Calculated properties

Ca2Al2Se5 in P-3m1, neutral Se vacancy (6-fold site), 36-atom cell / optB88-vdW / calculated widest gap near the Fermi level 0.895 eV / calculated gap between filled and empty levels 0.000 eV
trigonal GeBi4STe6 in P-3m1, Se_{Te} center (site 3 of 3), 1 in 18 / HSE06 hybrid DFT / calculated widest gap near the Fermi level 0.801 eV / calculated gap between filled and empty levels 0.801 eV